decomposition of adsorbed Mo(C6H6)(CO)3 to adsorbed Mo(C6H6)(CO)2 and adsorbed CO on Mo(110) with 11.4 preadsorbed O atoms per nm², surface cell area 1.75 nm² by r²SCAN+rVV10//rev-vdW-DF2 (remark: the same calculation in rev-vdW-DF2 missed its lab check on clean surfaces' barriers; the layer has a lower arrangement that the search missed; the layer rearranges into a higher form than its reference, and a lower one may exist) -> apparent activation barrier, referenced to the gas-phase reactant -2.14 eV
the reaction CH3CH2OH* → CH2CH2OH* + H* on Ru(0001) precovered with 1.3 PhEt per nm², 1.59 nm² cell, PhEt: ethylbenzene by optB88-vdW//rev-vdW-DF2 (remark: the same calculation in rev-vdW-DF2 missed its lab check on clean surfaces' barriers; any barrier to entering the layer is left out) -> apparent activation barrier, referenced to the gas-phase reactant 0.16 eV
reaction Rh(acac)3* → Rh(acac)2* + acac* on Rh(111) precovered with 3.8 NH per nm², 1.57 nm² cell, acac: acetylacetonate by r²SCAN+rVV10//rev-vdW-DF2 (remark: the same calculation in rev-vdW-DF2 missed its lab check on clean surfaces' barriers; the energy of spin polarization is rev-vdW-DF2's; any barrier to entering the layer is left out; only an estimate, as no saddle converged; the slab's lower magnetic state isn't used) -> apparent activation barrier, referenced to the gas-phase reactant -0.77 eV